{"compound": "4H-SiC", "system": "silicon-site boron next to silicon-site scandium (BSi–ScSi), 4H polytype, charge -1, Cs symmetry, local vibrational mode: the 2nd highest of 4, mostly of atoms other than the defect's B, in a phonon gap", "method": "DFT (r2SCAN)", "remark": "its lab check passed, but had no case like this", "harmonic wavenumber [cm-1]": 704}
{"compound": "a-SiO2 with 4.1 surface OH sites per nm²", "system": "band of the bend of OH bonded to Si (mixed with the Si-O stretch of OH bonded to Si; the lower in wavenumber of 2 such; 3 modes per cell) at the reacting site after the step O-H* + HfCl4 → O-HfCl3* + HCl, slab model with a cell area of 1.5 nm²", "method": "DFT (PBEsol)", "remark": "such values missed their lab check in r2SCAN+rVV10; one small patch, and a learned potential made the glass; the product may have lower forms", "harmonic wavenumber (intensity-weighted mean) [cm-1]": 877}
{"compound": "C", "space_group": "Fd-3m", "system": "interstitial C next to interstitial C, charge 0, C1 symmetry, further mode above the host's phonon bands: the 2nd highest of 8 calculated, largest on a C with 4 C as neighbours", "method": "DFT (r2SCAN)", "remark": "the defect has a further local mode, which wasn't calculated", "harmonic wavenumber [cm-1]": 1473}
{"compound": "β-phase Si3N4 (0001) surface with areal densities of 6.0 NH2/nm² and 6.0 NH/nm²", "system": "band of the C-O stretch of CO bonded to Ru (the higher in wavenumber of 2 such; one mode per cell) at the reacting site after the step Ru(dmbd)(CO)3 → Ru(dmbd)(CO)2* + CO (dmbd = 2,3-dimethylbutadiene), slab model with a cell area of 1.5 nm²", "method": "DFT (PBEsol)", "remark": "such values missed their lab check in r2SCAN+rVV10; the product may have lower forms", "harmonic wavenumber [cm-1]": 1973}